First-principles data

PBEsol run on MnZn4 [Im-3m], +2% uniaxial strain along [001] (remark: not the ground state) finished: ρ = 5.838 g/cc, mean nearest-neighbour (NN) spacing = 2.445 Å, smallest first-neighbour distance of zinc = 2.445 Å, longest Zn bond length in the first coordination shell = 2.445 Å, mean strain normal to the load axis = -0.968 %
PBEsol run on TlGaPAs [I-4m2] finished: ρ = 6.365 g/cc, mean nearest-neighbour (NN) spacing = 2.469 Å, a = 8.207 Å, c-axis lattice parameter = 11.77 Å